Simulation summary

crystal & space group & case & method & remark & result \\
\hline
amorphous ternary oxide containing indium and zinc in a mole ratio of 1 to 2 & - & O atom (bonded to 3 In and 1 Zn at 2.13 to 2.33 Å), quenched sample no. 7, free of defects & LAK on r2SCAN geometries & such values missed their lab check; a learned potential made the glass & ¹⁷O quadrupole coupling C_Q (eQV_zz/h) -2.76 MHz \\
gas-phase dissociation SbMe2Ph → SbMe2 + Ph & - & - & r2SCAN-D4//ωB97X-D3(BJ) & not checked against measurements & bond cleavage energy at 0 K 2.70 eV \\
t-phase (P42/nmc) ZrO2 with an uncompensated O-vacancy concentration of 1.56% of O sites & - & Zr32O63 supercell in its lowest-energy orientation, clamped to the -2% biaxially strained (111) plane of the polar phase & r2SCAN+rVV10 & - & average bond length of O 2.146 Å \\
RhSi & Pnma, orthorhombic & vacancy-mediated Ti diffusion, substitutional on the Rh site, paired with a Rh vacancy, b < a < c setting & optB86b-vdW on r2SCAN geometries & not checked against measurements; an upper bound; activation energies built on it missed their lab check & energy barrier for migration parallel to [010] 2.95 eV; upper bound on the migration barrier within the (001) plane 2.95 eV; upper limit on the migration energy for diffusion in all three dimensions 3.08 eV; E_saddle,max (solute hops) − E_min (solute–vacancy pair) 3.07 eV \\
amorphous InGaZnO4 surface carrying 6.9 × 10¹⁴ OH/cm² & - & band of the O-H stretch of hydrogen-bonded OH bonded to Ga and In (one mode per cell) at the reacting site after the step O-SiH3* + H2O → O-SiH2(OH)* + H2 (earlier: SiH3(NiPr2) binds at O-H and loses NiPr2 as HNiPr2), simulation cell of 1.2 nm² & PBEsol & one small patch, and a learned potential made the glass; the product may have lower forms & average length of the bonds undergoing the stretching vibration 1.013 Å \\
surface reaction Si3H8* → SiH3SiHSiH3* + H* on silicon-terminated NiSi2(111) precovered with 5.2 CH2CHCH2/nm² & - & A = 1.15 nm² & rev-vdW-DF2 & this method missed its lab check on clean surfaces' barriers; the surface itself rearranges; the layer has a lower arrangement that the search missed; the layer rearranges into a lower form than its reference; the search may have missed a lower arrangement of the layer; the barrier may be too low, as DFT didn't follow the whole path & activation energy from the adsorbed reactant 1.44 eV; activation energy of the reverse reaction from the separately adsorbed products 1.09 eV \\
monoclinic HfO2(010) between Mo(110) electrodes with 5.6 more O per nm² & - & O atom (bonded to 1 Al at 2.06 Å and 3 Hf at 2.08 to 2.23 Å; bonded to the added Al; 4.4 Å into the monoclinic HfO2(010) from the electrode's outer plane) at Al on Hf's site (3.3 Å into the monoclinic HfO2(010) from the electrode's outer plane) in a stack & r2SCAN ΔSCF & atoms' shifts narrowly missed their lab check; one small model of the interface; atoms move off their sites; the shift's zero is unsure by a few tenths of an eV & O 1s XPS chemical shift relative to the average binding energy 3–5.5 Å from the metal electrode in defect-free monoclinic HfO2(010) 0.10 eV \\
adsorbate-free Re(0001) surface & - & ordered monolayer of the carboxylic acid C19H38O2 (R-COOH → RCOO* + ½ H2, R = octadecyl), 4.36 molecules/nm², 2 per cell & BEEF-vdW on rev-vdW-DF2 geometries & this kind of calculation missed its lab check; such changes were mostly too negative & Φ_coated − Φ_uncoated -1.55 eV \\
wurtzite GaN & - & complex of substitutional Mg on the Ga site and substitutional Zn on the Ga site, charge -1, spin 1/2, about C1 symmetry, nucleus: Ga with 4 N at 1.93 to 1.95 Å, 3.64 Å from the atom with the most spin & HSE06 & the isotropic part lacks core polarization & ⁶⁹Ga A-tensor eigenvalue of least magnitude -20.8 MHz; gallium-69 hyperfine parameter along the principal axis of second-strongest coupling -21.7 MHz; ⁶⁹Ga principal hyperfine coupling constant (largest in magnitude) -22.4 MHz \\
GeSe2 in non-crystalline form & - & reaction Ge-Se + HBr → Ge-Br + H-Se of one molecule with one Ge-Se bond, attack at the Ge of one GeSe2 unit, 2.44 Å bond picked for low final-state energy, leaving Se shared by 2 Ge with a bridging angle of 94° & rev-vdW-DF2 on r2SCAN+rVV10 geometries & barely checked against measurements; a learned potential made the glass; probably about 0.2 eV too low, to judge by coupled cluster on molecules; leaves out any barrier to the bond's final parting & ΔE‡ (relative to the separated gas molecule and glass) 0.24 eV; barrier to reaction from the molecule's energetically most favourable state beside the bond 0.37 eV \\
Si(100)-(2×1):F with F–Si–Si–F dimers & - & C atom (bonded to 3 H and C; one of 3 alike) of intact adsorbed AlEt3, coverage 0.85 × 10¹⁴ cm⁻² & HSE06 ΔSCF on r2SCAN+rVV10 geometries & not checked against measurements; at best metastable, as a reacted form is lower & C 1s binding energy shift relative to C bonded to 3 H and C in gas-phase AlEt3 -0.98 eV \\
Ge4Se3S & P-1, triclinic & substitutional Cr on the Ge site, ordered alloy, Wyckoff 2i, site coordination 1 S + 2 Se, d_avg = 2.53 Å & r2SCAN+rVV10 with HSE06 band edges & such peaks were too low in GaN; this method missed its lab check on levels & emission maximum assuming radiative hole capture by a center of charge -1 0.92 eV \\
bare Cu(110) & - & ordered monolayer of the thiol C8H18S (R-SH → RS* + ½ H2, R = octyl), 4.46 molecules per nm², 2 per cell & rev-vdW-DF2 & not checked against measurements & Φ_bare 4.72 eV \\
Ge-centred dangling bond with Si₂Ge back-bonds near the SiO2/Si0.5Ge0.5(001) interface with Si0.5Ge0.5 at its own relaxed lattice constant & - & 0.5 Å into the Si0.5Ge0.5 from interface 2, total charge 0, reaction: Ge• + HF → Ge-F + H & LC-ωPBE & one path at one site in one model; the released atom ends up bonded, not free; not checked against measurements & Ea,fwd 1.30 eV; reverse reaction barrier 1.33 eV; energy change of the reaction (products minus reactants) -0.03 eV \\
gas-phase protolytic ligand exchange between IrCl3 and CH3CH(CH3)OH forming Ir(CH3CH(CH3)O)Cl2 and HCl & - & - & ωB97X-D3(BJ) & - & ΔS of reaction at 1 bar and 298 K -47.1 J/(mol K); ZPE contribution to the enthalpy of reaction -9.6 kJ mol⁻¹ \\
the gas-phase protolysis SiF(NH2)3 + NH3 → Si(NH2)4 + HF & - & - & ωB97M-V//ωB97X-D3(BJ) & - & enthalpy of reaction at 298 K 93.0 kJ mol⁻¹; ΔG of reaction at 100 °C and 1 bar 102.7 kJ mol⁻¹; ΔG of reaction at 200 °C and 1 bar 105.0 kJ mol⁻¹; ΔG of reaction at 300 °C and 1 bar 107.0 kJ mol⁻¹; ΔG of reaction at 400 °C and 1 bar 108.9 kJ mol⁻¹ \\
HfO2 on Al2O3 (both amorphous) & - & O atom (bonded to 3 Al at 1.77 to 1.92 Å; 4.6 Å from the defect's centre; 2.5 Å into the amorphous Al2O3 from the interface) at an O vacancy (charge +2; 0.1 Å into the amorphous Al2O3 from the interface) in a stack & PBEsol ΔSCF on HSE06 geometries & atoms' shifts narrowly missed their lab check; one small model of the interface; includes a wider rearrangement of the stack; atoms move off their sites; a lower structure may be missing & O 1s core-electron binding energy shift (ΔCEBE), zeroed at the interior average of the amorphous Al2O3 film without the defect 0.66 eV; O 1s initial-state shift with respect to the average binding energy in the interior of the amorphous Al2O3 without the defect 0.65 eV; ΔBE(O 1s), final-state component, w.r.t. avg. BE inside defect-free a-Al2O3 0.01 eV \\
SiBr2Cl* → SiBrCl* + Br* on Si-terminated HfSi(210) (b < c < a) & - & - & harmonic transition-state theory on optB88-vdW//rev-vdW-DF2 & the same calculation in rev-vdW-DF2 missed its lab check on barriers & log10(kf/s⁻¹) at 200 °C 12.1; log10(kf/s⁻¹) at 300 °C 12.2; log10(kf/s⁻¹) at 400 °C 12.2; log10 of the site-normalized backward rate constant in s⁻¹ at unit coverages, 300 °C 9.0 \\
surface reaction Al(CH3)2Cl(ads) → Al(CH3)2(ads) + Cl(ads) on Al/Co-terminated CoAl(110) initially covered with PF3 at 3.3 per nm² & - & A = 0.91 nm² & harmonic transition-state theory on RPBE//rev-vdW-DF2 & the saddle is mainly another motion than the bond's breaking; may be too fast, as any rise to the separated fragments isn't counted & log10 γ (reaction probability per gas-phase collision with the surface, no blocking by the layer, 300 °C) -10.7 \\
the reaction Al(CH3)3Cl* + Cu* → Al(CH3)2Cl* + Cu(CH3)* on Al/Cu-terminated θ-CuAl2(101) & - & - & harmonic transition-state theory on optB88-vdW//rev-vdW-DF2 & the same calculation in rev-vdW-DF2 missed its lab check on barriers; the barrier may be too low, as DFT didn't follow the whole path; a lower minimum lies just before the saddle & 200 °C forward rate constant per site at unit coverages, log10(k/s⁻¹) 8.1; 300 °C forward rate constant per site at unit coverages, log10(k/s⁻¹) 8.9; 400 °C forward rate constant per site at unit coverages, log10(k/s⁻¹) 9.4 \\
CH3C(CH2)NC adsorbed on Ni/Si-terminated NiSi(111) precovered with 13.0 Si per nm² & - & 1.16 nm² cell & RPBE//rev-vdW-DF2 & the same calculation in rev-vdW-DF2 missed its lab check on clean surfaces; the surface itself rearranges; the clean surface was searched harder than the layer & shift in adsorption energy vs. the clean surface (positive if weaker) 0.30 eV \\
C-type Y2O3 & - & complex of substitutional Ca on the Y site and substitutional N on the O site, charge +2, spin 1, on the Y site with 6 O at a mean 2.28 Å, about C1 symmetry, nucleus: Y with 6 O at 2.16 to 2.63 Å, 3.4 Å from the atom with the most spin & PBEsol on HSE06 geometries & - & N↑ − N↓ in the atom's Voronoi cell 0.008 electrons \\
reaction Zr(cyclo[C(CH2)CHCHCHCH])* → Zr* + cyclo[C(CH2)CHCHCHCH]* on Si-terminated ZrSi2(021) (axes c < a < b) & - & - & r2SCAN+rVV10//rev-vdW-DF2 & the same calculation in rev-vdW-DF2 missed its lab check; a much lower path may exist & activation energy from the adsorbed reactant 2.57 eV \\
aqueous-phase hydrolysis of the Mo-O linkage by water in the MoO2(OH)-OMoO2OH cluster representing MoO3 & - & +2 explicit H2O, pure H2O, hydrolysis & LC-ωPBE-D3(BJ)/SMD//B3LYP-D4 & this method missed its lab check; includes the metal's uptake of water; the metal may hold too few waters; forms with a further bridge, which can be much lower, were left out & Gibbs free energy of the reactant complex relative to the separated reactants at 25 °C -3.4 kJ mol⁻¹; transition-state Gibbs energy with respect to the separated reactants (Mo–O scission, 25 °C) 38.1 kJ mol⁻¹; G(product complex) − G(separated reactants) at 25 °C 17.3 kJ mol⁻¹ \\
cubic ZnSe & - & complex of substitutional Li on the Zn site and substitutional N on the Se site, charge state -1, C_3v symmetry & HSE06 at r2SCAN's lattice & the cell may be too small & N–Zn separation averaged over 3 neighbours of the defect's nitrogen atom (64-site supercell, single-k-point sampling) 1.990 Å; Li–N bond length at the defect (64-site supercell, single k-point) 2.573 Å \\
a parallel bilayer of MoSi2N4 in AbBcBbA BcCaCcB stacking & - & at +4% biaxial strain, sites lettered from the bottom, anions in capitals & HSE06-D3(BJ) on r2SCAN+rVV10 geometries & not checked against measurements & change in electrostatic potential from the bottom vacuum to the top vacuum 194.9 mV \\
hydroxylated monoclinic HfO2(-111), with 2.3 terminal OH, 2.3 bridging OH and 2.3 H2O per nm² & - & recoil ejection of H2O from the surface, kick along the outward normal to the group H2O as a whole, which has 1 O-Hf bond to the surface and whose O lies 0.25 Å below the highest atom, 1.31 nm² cell at 0 K, one trajectory after a recoil of 1.59 eV & r2SCAN molecular dynamics & may be off, as the trajectory didn't conserve energy well & spin magnetic moment within the atom-centered spheres of the H2O at 13.3 fs into the trajectory 0.00 Bohr magnetons; spin magnetic moment within the atom-centered spheres of the H2O at 29.8 fs into the trajectory 0.00 Bohr magnetons; spin magnetic moment within the atom-centered spheres of the H2O at 49.3 fs into the trajectory 0.00 Bohr magnetons; spin magnetic moment within the atom-centered spheres of the H2O at 71.8 fs into the trajectory 0.00 Bohr magnetons; spin magnetic moment within the atom-centered spheres of the H2O at 100.3 fs into the trajectory 0.00 Bohr magnetons \\
F⁻-induced Si-N bond rupture with NH4⁺ present in the Si(CH3)2(NH2)-NHSiH3 cluster model of SiCN in aqueous media & - & reactants plus 3 explicit H2O, preformed etchant complex conc. 1 M, associative mechanism & LC-ωPBE-D3(BJ)/SMD//B3LYP-D4 & this method missed its lab check; ωB97M-V's Si-N barriers are far below those from measured etch rates & effective activation Gibbs energy at 25 °C (maximum rise above the lowest preceding minimum, reactants included) 67.8 kJ mol⁻¹; per-bond log10 TST rate (rate in s⁻¹) for 1 M preassociated etchant at T = 25 °C 0.9 \\
Al & Fm-3m, cubic & random substitution of aluminum by tin, concentration of 5.8 per 100 host sites & PBEsol & - & density of states at the Fermi level 0.42 states/(eV atom) \\
amorphous ternary oxide containing gallium and zinc in a mole ratio of 1 to 2 & - & Zn atom (bonded to 4 O; to 5 O without the defect; 2.27 Å from the defect) at an O vacancy holding one H (charge +1; as H on metal; the missing O was bonded to 1 Ga and 3 Zn; nearest metals Zn at 1.7 Å, Zn at 2.3 Å, Zn at 2.5 Å, Zn at 2.6 Å and Ga at 3.3 Å) & r2SCAN & not checked against measurements; a learned potential made the glass; includes a lasting rearrangement of the glass; without the cell's charged background, about 0.2 eV higher per unit of positive charge; with the core hole its sign may differ & initial-state Zn 1s core-level shift (CLS) from the mean Zn binding energy in the defect-free film -0.10 eV; change in the atom's initial-state Zn 1s binding energy on introducing the defect 0.06 eV \\
amorphous multicomponent oxide with In, Ga and Zn cations in a mole ratio of 4:1:1 & - & H atom (neighbours In at 1.80 Å (which has 5 O), In at 2.22 Å (4 O); nearest O at 2.48 and 2.70 Å; H at 2.28 Å) at an O vacancy holding two H (charge 0; as two H on metals; the missing O was bonded to 4 In; nearest metals In at 2.1 Å, In at 2.2 Å, In at 2.3 Å, In at 2.4 Å and Ga at 3.2 Å) & r2SCAN & such values missed their lab check, which had only other elements; a learned potential made the glass & nuclear quadrupole coupling constant C_Q of ²H 0.053 MHz; asymmetry ηQ of the quadrupole coupling tensor 0.24 \\
W(110), with half a layer of O in threefold hollows (2×1) & - & C atom (in C6H18HfN3; bonded to 3 H and N; one of 6 alike) of the adsorbed product of the step Hf(NMe2)4 → Hf(NMe2)3* + NMe2*, coverage 0.88 per nm² & r2SCAN+rVV10 & the product may have lower forms & shortest C–H bond 1.09 Å; largest bonded C–H distance 1.10 Å; C–N bond length 1.47 Å; height along the surface normal, measured from the adsorbate-free slab's topmost heavy atom 2.1 Å \\